Task: estimate the DFT-PBEsol result for Hf3W5N8 (space group Pmm2).
Answer: volume 10.4 Å³/atom